crystal & symmetry & system & theory & remark & result \\
\hline
Ti2CAs & P63/mmc, No. 194 & - & DFT-r2SCAN & - & unit-cell edge length a 3.203 Å; lattice parameter c 11.94 Å \\
CoTeO3 & Pnma & - & DFT-HSE06 & not the ground state & average volume per atom 12.1 Å³ per atom \\
Co2B & I4/mcm & (100) surface, 7.4 Å film & DFT-HSE06 & - & net magnetic moment μ 0.99 μB per atom \\
TlCr5Se8 & P-1 & V substituting for Cr (site 1 of 3), 1 in 10 & HISS & - & computed maximum gap around the Fermi energy 1.262 eV; computed HOMO-LUMO gap 1.262 eV; net μ_spin per cell 29 μB; maximum site-projected spin moment 3.202 μB \\
BaNiO2 & P3121, No. 152 & - & DFT-PBEsol & - & θ_D^el 308.3 K \\
Ba2CuZn7 & P-4m2, No. 115 & - & PET-MAD-S 1.6 (machine-learned potential) & doubtful: it relaxed to a cell whose proportions differ from the given one's by over 8% & E_form -0.19 eV per atom \\
CsCNSe & Pnma, No. 62 & (100)-oriented surface, 8.1-Å-thick slab & DFT-r2SCAN & - & surface energy γ 0.13 J/m2 \\
Pd2Ni & I4/mmm, No. 139 & (100)-oriented surface, 4.1-Å-thick slab & DFT-HSE06 & - & D(E) averaged from about 0.2 eV below to about 0.2 eV above E_F 0.347 states/eV per atom; DOS spin polarization near E_F -24.42 %; maximum site-projected spin moment 1.528 μB \\
Mg2SeTe & Cm & Sb substituting for Se (site 2 of 2), 1 in 12 & DD-r2SCANH & doubtful & computed maximum gap around the Fermi energy 1.844 eV \\
BaZnSi & P63/mmc, No. 194 & (11-20)-oriented surface, 4.3-Å-thick slab & BEEF-vdW & - & IP 2.98 eV \\
Ge2Si5C & I-4, No. 82 & - & DFT-PBEsol & doubtful: the gap is so narrow that the bands may be crossed or inverted & computed band gap 0.14 eV \\
Rb5Cl4I & I4/mmm, No. 139 & (100)-oriented surface, 9.6-Å-thick slab & SG4 & - & IP 4.59 eV \\
La6PtSe5 & C2/m, No. 12 & (010)-oriented surface, 19.1-Å-thick slab & DFT-r2SCAN & - & D(E) averaged from about 0.2 eV below to about 0.2 eV above E_F 0.648 states/eV per atom \\
ScZr4In & C2/m, No. 12 & Hf-for-Sc substitution, 1 of 6 replaced & DFT (LDA) & doubtful: it includes the strain energy of another functional's geometry & substitution energy E_sub 0.32 eV \\
ScIrAl2 & - & (001)-cut slab, film thickness ~14 Å, plane indexed on the ordered lattice & rev-vdW-DF2 & - & D(E) averaged from about 0.2 eV below to about 0.2 eV above E_F 0.548 states/eV per atom \\
K2Ag2GeS4 & Fddd, No. 70 & (001)-oriented surface, 15.5-Å-thick slab & DFT-HSE06 & - & computed minimum direct energy gap 3.089 eV \\
Ba2Zn2PAsO & Cm, No. 8 & (010)-oriented surface, 10.1-Å-thick slab & DFT-r2SCAN & - & computed band gap 1.25 eV \\
PdAgTl2Cl6 & Fm-3m, No. 225 & neutral Ag vacancy defect, 40-atom cell, μ_i = μ_i(pure element) & DFT-r2SCAN & - & E_form 0.46 eV \\
Be3ZnTe4 & P-43m, No. 215 & - & B1WC & - & average volume per atom 23.4 Å³ per atom \\
Mn2FeSi & I4/mmm, No. 139 & As-for-Si substitution, 1 of 8 replaced & SOGGA & doubtful & D(E) averaged from about 0.4 eV below to about 0.4 eV above E_F 0.874 states/eV per atom; DOS spin polarization near E_F 75.04 %; net μ_spin per cell 17.05 μB; maximum site-projected spin moment 2.471 μB \\
NdTlS2 & R-3m, No. 166 & (11-20)-oriented surface, 4.1-Å-thick slab & PBEsol+SOC & - & net magnetic moment μ 0.74 μB per atom \\
InGa6P7 & P1 & neutral P vacancy (site 3 of 4), 28-atom cell, from the pure elements & PET-OMat-S (machine-learned potential) & - & E_form 3.15 eV \\
Ba2CoN2 & I4/mmm & - & SevenNet-0 (machine-learned potential) & - & average volume per atom 22.1 Å³ per atom \\
Hf5Mn4Ga & P4/mmm, No. 123 & (110)-oriented surface, 6.7-Å-thick slab & HISS & - & computed band gap 0.00 eV \\